Computed values

formula & space group & system & theory & remark & result \\
\hline
CS2 (carbon disulfide) & Pnma & at p = 0.5 GPa & DD-RSH-CAM & - & computed band gap 5.41 eV \\
Ga2 Mg1 N4 Sn1 & Pmm2 & - & WC & - & hole mass (harmonic mean over directions) 0.171 m_e \\
Al1 Au1 Pt2 & P4/mmm & - & DFT-HSE06 & - & energy of formation -0.75 eV per atom \\
γ-PdCl2 & P21/c & - & DFT (LDA) & - & bulk modulus 37 GPa \\
Al1 Au2 Ga1 Se4 & I222 & same cell size and shape as Au2AlGaS4 & r²SCAN+D3(BJ) & - & mean distance to the nearest neighbour 2.400 Å; mean distance from the Se site to its 3 nearest neighbours 2.406 Å \\
Sb4 Sc2 Zn1 & P-4m2 & - & WC & - & density of states within about 0.2 eV of the Fermi level 0.343 states/eV per atom \\
CuZr & Pm-3m & - & DFT-PBEsol & - & volume 16.8 Å³ per atom \\
Pb (lead) & Im-3m & - & DFT-r2SCAN & - & density of states within about 0.2 eV of the Fermi level 0.564 states/eV per atom; mean Fermi velocity 13.66 10⁵ m/s \\
V3Te & I-42m & - & r²SCAN+D3(BJ)-ATM & - & volume 15.4 Å³ per atom \\
Ge1 In4 Mg4 & Cm & - & DFT-r2SCAN & - & density 5.097 g/cm³; mean distance to the nearest neighbour 2.963 Å; lattice constant a 13.62 Å; lattice constant b 4.256 Å; lattice constant c 9.458 Å; β of the conventional cell 131.6 ° \\
Hf3NbO8 & P-4m2 & -2.25% biaxial strain in the (001) plane & DFT-PBEsol & doubtful: the average over energy may be far from the value at the Fermi level itself, and can even change the other way & density of states within about 0.4 eV of the Fermi level 0.314 states/eV per atom \\
BClBrI & P21/m & +1% biaxial strain in the (010) plane & PET-MAD-S 1.6+D3(BJ) (machine-learned potential) & - & volume 32.2 Å³ per atom \\